Calculated properties

According to TASK, a regular O atom (as a self-trapping site) near the interface of amorphous Al2O3 on amorphous InGaZn4O7 (3.0 Å from interface 1 in a-Al₂O₃, coordinated by 2 Al) (remark: one site in one model; one charge is only metastable; the glass itself may hold the carrier; the same calculation in HSE06 missed its lab check) has an Et − Ev (+1/0), a-InGaZn₄O₇ of -0.77 eV.
At the DFT-r2SCAN level, Ga substituting for Hf near the a-HfO₂/a-InGaZn₄O₇ interface (6.0 Å from interface 2 in a-HfO₂, coordinated by 6 O) (remark: one site in one model; a metastable level in HSE06; the glass itself may hold the carrier; involves a charge at which the stack's own anions bond to each other; a charge may be bound only by the small cell; the same calculation in HSE06 missed its lab check) shows an Et − Ev (+1/0), a-InGaZn₄O₇ of 1.08 eV.